Calculated properties

- fluorine on oxygen's site in a stack of monoclinic HfO2(010) sandwiched between TiN(001) electrodes with 7.5 more oxygen atoms per nm², 1.6 angstrom from the electrode's outer atomic plane at interface no. 1, bonding partners 1 Hf and 1 Ti, 9.4×10¹³ per square centimetre: DFT-r2SCAN (remark: one site in one model; not checked against measurements) E_f at the electrode's EF (F2 and O2 molecule references) -1.15 eV